AgHfZr (P4/mmm, #123) was studied in DFT (PBEsol) (remark: without LO-TO splitting), where its highest zone-center phonon frequency equals 188 cm-1.